{"formula": "tetragonal Ir2ZnAl", "sg": "P4/mmm", "xc": "DFT (PBEsol)", "elastic stiffness c33 [GPa]": 364.5, "elastic stiffness c44 [GPa]": 137.1, "orientationally averaged unscreened plasma frequency [eV]": 6.714, "in-plane Drude plasma frequency [eV]": 6.901, "c-axis Drude plasma frequency [eV]": 6.325, "orientation-averaged ρλ product [10⁻¹⁶ Ω m²]": 11.11}
{"formula": "trigonal Hf2N2Se", "sg": "P-3m1", "xc": "PET-OMat-S (machine-learned potential)", "V/N [Å³/atom]": 15}